Within DFT-r2SCAN, Li2ScNpS4 in P2/m is found to have a sizes of spin moments (with spin-orbit coupling, Np) of 3.39 μB and a net spin moment (with spin-orbit coupling) of 3.87 μB per formula unit.
Within DFT-r2SCAN, TaAlEuO$_{5}$ in C2/c, no. 15 is found to have a sizes of spin moments (with spin-orbit coupling, Eu) of 6.61 μB and a net spin moment (with spin-orbit coupling) of 6.97 μB per formula unit.
Within DFT-r2SCAN, LuGd$_{2}$SbO$_{7}$ in Imma, no. 74 is found to have a sizes of spin moments (with spin-orbit coupling, Gd) of 6.83 μB.
Rh$_{2}$AcO$_{6}$ in P$\bar{3}$1m, no. 162 was studied in DFT-r2SCAN, where its sizes of spin moments (with spin-orbit coupling, Rh) equals 0.67 μB and its sizes of spin moments (with spin-orbit coupling, O) equals 0.17 μB.
ordered Hf$_{0.5}$Ti$_{0.5}$Pd in P2$_{1}$/m, no. 11 was studied in DFT-r2SCAN, where its sizes of spin moments (with spin-orbit coupling, Ti) equals 0.73 μB.
Pt$_{4}$NiCo$_{5}$ in Pmmm, no. 47 was studied in DFT-r2SCAN, where its sizes of spin moments (with spin-orbit coupling, Co) equals 2.14 μB, its sizes of spin moments (with spin-orbit coupling, Ni) equals 0.85 μB, its sizes of spin moments (with spin-orbit coupling, Pt) equals 0.39 μB and its net spin moment (with spin-orbit coupling) equals 12.33 μB per formula unit.
Within r²SCAN+U+rVV10, Ta$_{2}$NiF$_{12}$ in P$\bar{1}$, no. 2 is found to have a sizes of spin moments (with spin-orbit coupling, Ni) of 1.76 μB and a net spin moment (with spin-orbit coupling) of 2.00 μB per formula unit.
Within DFT-r2SCAN, EuYbCd2Sn2 in P3m1 is found to have a sizes of spin moments (with spin-orbit coupling, Eu) of 6.85 μB.
Within DFT-r2SCAN, FrLiCmO$_{3}$ in Cmcm, no. 63 is found to have a sizes of spin moments (with spin-orbit coupling, Cm) of 5.55 μB and a net spin moment (with spin-orbit coupling) of 5.82 μB per formula unit.
TiCo$_{2}$Te$_{3}$ in P2$_{1}$/m, no. 11 was studied in r²SCAN+rVV10, where its sizes of spin moments (with spin-orbit coupling, Ti) equals 0.21 μB.
Np$_{3}$PaRb$_{4}$Te$_{8}$ in R$\bar{3}$m, no. 166 was studied in r²SCAN+rVV10, where its sizes of spin moments (with spin-orbit coupling, Pa) equals 1.26 μB, its sizes of spin moments (with spin-orbit coupling, Np) equals 3.76 μB and its net spin moment (with spin-orbit coupling) equals 13.54 μB per formula unit.
GdBi3O4Br4 in P4mm was studied in r²SCAN+rVV10, where its sizes of spin moments (with spin-orbit coupling, Gd) equals 6.83 μB.
Y2Pa2Se7 in Imm2 was studied in DFT-r2SCAN, where its sizes of spin moments (with spin-orbit coupling, Pa) equals 0.78 μB.
Within r²SCAN+U, VAl$_{3}$Ac$_{4}$O$_{12}$ in Im$\bar{3}$m, no. 229 is found to have a sizes of spin moments (with spin-orbit coupling, V) of 1.51 μB and a net spin moment (with spin-orbit coupling) of 2.00 μB per formula unit.
Within DFT-r2SCAN, Pt$_{3}$CoSc$_{4}$ in I4/mmm, no. 139 is found to have a sizes of spin moments (with spin-orbit coupling, Co) of 1.66 μB and a net spin moment (with spin-orbit coupling) of 1.25 μB per formula unit.
LaYBi in P4/nmm was studied in r²SCAN+rVV10, where its sizes of spin moments (with spin-orbit coupling, La) equals 0.16 μB, its sizes of spin moments (with spin-orbit coupling, Y) equals 0.21 μB and its net spin moment (with spin-orbit coupling) equals 0.11 μB per formula unit.
PtNiCr in Imm2, no. 44 was studied in DFT-r2SCAN, where its sizes of spin moments (with spin-orbit coupling, Cr) equals 2.71 μB.
Within r²SCAN+rVV10, Ce$_{2}$SbBr$_{2}$ in P$\bar{3}$m1, no. 164 is found to have a sizes of spin moments (with spin-orbit coupling, Ce) of 1.14 μB.
SnMnRb$_{2}$Br$_{6}$ in Fm$\bar{3}$m, no. 225 was studied in r²SCAN+U+rVV10, where its sizes of spin moments (with spin-orbit coupling, Mn) equals 4.50 μB.
Within DFT-r2SCAN, LiPuO2 in P21/c is found to have a sizes of spin moments (with spin-orbit coupling, Pu) of 4.13 μB and a net spin moment (with spin-orbit coupling) of 4.85 μB per formula unit.
Within r²SCAN+rVV10, NpNa$_{2}$RbCl$_{6}$ in R3, no. 146 is found to have a sizes of spin moments (with spin-orbit coupling, Np) of 3.56 μB and a net spin moment (with spin-orbit coupling) of 3.88 μB per formula unit.
Mn4GaSnC2 in P-6m2 was studied in DFT-r2SCAN, where its sizes of spin moments (with spin-orbit coupling, C) equals 0.30 μB.
LaEuPt2 in Amm2 was studied in DFT-r2SCAN, where its sizes of spin moments (with spin-orbit coupling, Eu) equals 6.67 μB and its net spin moment (with spin-orbit coupling) equals 7.01 μB per formula unit.
Within DFT-r2SCAN, Cm6WO12 in R-3 is found to have a sizes of spin moments (with spin-orbit coupling, Cm) of 6.11 μB.